Task: estimate the DFT (PBEsol) result for a two-dimensional (2D) nanosheet of CdSn$_{5}$O$_{6}$ (-1.6% in-plane biaxial strain) (remark: doubtful).
Answer: CBM depth below vacuum 3.39 eV

Task: estimate the r2SCAN meta-GGA result for a two-dimensional (2D) nanosheet of ordered BiOCl$_{0.5}$Br$_{0.5}$ (+2% in-plane biaxial strain).
Answer: CBM depth below vacuum 4.94 eV